DFT-r2SCAN gives HfNbTi2O8 (#65) a total magnetic moment per atom of 0.08 μB per atom.
r2SCAN+SOC gives Nb4VRu (#123) a calculated energy band gap of 0.00 eV.